First-principles data

ZnSc2O4 (Fd-3m) was studied in DD-RSH-CAM with spin-orbit coupling, where its computed energy gap equals 6.39 eV.
Within r²SCAN, Al2Ba3Ge3 (Pnma) is found to have a computed energy gap of 0.00 eV.